Simulation summary

| Crystal | Space group | Case | Method | Remark | Result |
|---|---|---|---|---|---|
| HfRhIn₅ | No. 123 | - | LDA | - | E_form -0.28 eV/atom |
| Sr₄PBiSe | No. 107 | - | GGA-PBEsol | - | lowest optical-branch frequency at the BZ center (negative for an imaginary mode) -70.32 1/cm |
| C12H8Br2AuN4 | P-1 | at 2.5 GPa | MS-PBEl | doubtful: the average over energy may be far from the value at the Fermi level itself, and can even change the other way | D(E) averaged from about 0.4 eV below to about 0.4 eV above E_F 0.104 states/eV per atom |
| SrSnSe₂ | No. 26 | - | GGA-PBEsol | - | B_0 38 GPa |